DFT results

r2SCAN shifted to the HSE06 gap run on orthorhombic LiCoN [Pnma, No. 62] finished: index of refraction along a at a wavelength of 589 nm = 2.72, refractive index for 589 nm light polarised parallel to the b-axis = 3.92, refractive index at 589 nm for light polarized along c = 4.23
r²SCAN run on tetragonal Sc3RhAu2 [P4/mmm, No. 123] finished: density of states at the Fermi energy including spin-orbit interaction = 0.59 per eV per atom
r²SCAN run on V6CoAs [Pm-3] (remark: metallic, and in good metals electrons carry most of the heat) finished: B/G = 2.12, longitudinal elastic wave velocity (vl) = 6.83 km/s, transverse sound velocity = 3.68 km/s, vm = 4.11 km/s, TD = 523 K, amorphous limit of the lattice thermal conductivity = 1.4 W/(m·K)
r²SCAN run on monoclinic Ag2ZnGa6 [C2/m, No. 12] finished: hyperbolic window width = 0.00 eV, average imaginary part of the interband relative permittivity (800–2500 nm) = 88
r²SCAN run on tetragonal NbNi7As2 [I4/mmm, No. 139] finished: N(EF) = 0.46 per eV per atom
r²SCAN run on tetragonal TiNbMn2 [P4/mmm, No. 123] finished: small-sphere absorption in water over the 400–700 nm range = 7.2 μm²/μm³, small-sphere absorption in water over the 700–1350 nm range = 5.0 μm²/μm³
r²SCAN run on Ba3YPd2O9 [P63/mmc] finished: mean net atomic charge of Ba from Bader analysis = 1.61 e, mean net atomic charge of Y from Bader analysis = 2.18 e, mean net atomic charge of Pd from Bader analysis = 1.54 e, mean net atomic charge of O from Bader analysis = -1.12 e
r²SCAN run on BaPt5Ga3 [Cmcm] finished: main component Vzz of the EFG tensor at Ba = 2.79 ×10²¹ V/m², (Vxx − Vyy)/Vzz at the Ba site = 0.05, size of the Ba NMR quadrupolar coupling CQ = 15.9 MHz, maximum barium nuclear quadrupole resonance (NQR) frequency = 7.96 MHz